First-principles data

tetragonal TiGa₃(001) grown on cubic KZnF₃(100) by r²SCAN+rVV10 (remark: this method failed a lab check: work of separation) => work of separation 1.01 J/m²
cubic LiF(100) grown on tetragonal Sr₃Ti₂O₇(001) by r²SCAN+rVV10 => work of separation 0.676 J/m², shortest distance across 1.93 Å, interface dipole 0.782 eV
cubic SrHg(111) grown on hexagonal Ru(0001), fit 2 by r²SCAN+rVV10 => work of separation 2.32 J/m², shortest distance across 2.71 Å, contact potential -2.11 eV
rhombohedral Bi₂Se₃(0001) grown on cubic Na₂Se(111) by r²SCAN+rVV10 => work of separation 0.258 J/m², shortest distance across 2.95 Å, interface dipole 0.635 eV
P-3m1 BaMg2P2(0001) on Pcca BiGaO3(001) by r²SCAN+rVV10 => work of separation 0.835 J/m², shortest distance across 1.93 Å, interface dipole -0.627 eV
orthorhombic TiSi(001) grown on rhombohedral Ge₄As₂Te₇(0001) by r²SCAN+rVV10 (remark: this method failed a lab check: work of separation) => work of separation 0.952 J/m²
trigonal SrMg₂N₂(101̄1) grown on orthorhombic DyCl₃(010) by r²SCAN+rVV10 => work of separation 0.329 J/m², shortest distance across 2.67 Å, interface dipole -1.27 eV
tetragonal Nb₅Ge₃(110) grown on orthorhombic ZrO₂(110) by r²SCAN+rVV10 (remark: this method failed a lab check: work of separation) => work of separation 2.44 J/m²
hexagonal SrAg₅(112̄1) grown on hexagonal Ru(101̄1), fit 2 by r²SCAN+rVV10 => work of separation 2.74 J/m², shortest distance across 2.63 Å, contact potential -1.43 eV
P4/mcc TaTe4(100) on Im-3m W(110) by r²SCAN+rVV10 => work of separation 2.16 J/m², shortest distance across 2.66 Å, contact potential -0.0921 eV
tetragonal Pt₂Si(112) grown on tetragonal CdZnTe₂(100) [zincblende (110)] by r²SCAN+rVV10 (remark: this method failed a lab check: work of separation) => work of separation 1.06 J/m²
cubic SrZrO₃(110) grown on tetragonal AlInAs₂(100) [zincblende (110)] by r²SCAN+rVV10 => work of separation 1.91 J/m², shortest distance across 1.78 Å, interface dipole -1.81 eV